First-principles data

Task: estimate the transition-state theory on ωB97M-V//r2SCAN+rVV10 result for tricarbonyl(trimethylenemethane)ruthenium adsorbed on a full inhibitor layer of pivalic acid (bound by tBuCOOH + OH* → C5H9O2* + H2O; 2.8 per nm²) on amorphous SiO2 with 4.1 OH per nm² (1.45 nm² cell) (remark: not checked against measurements; one patch of a glass that a learned potential made; the slab has a lower form; with estimated vibrations).
Answer: Arrhenius E_des for intact molecular desorption at 250 °C 0.62 eV, log10 of the molecular desorption rate constant in s⁻¹ at 150 °C 10.2, log10 of the molecular desorption rate constant in s⁻¹ at 250 °C 11.6 and log10 of the molecular desorption rate constant in s⁻¹ at 350 °C 12.5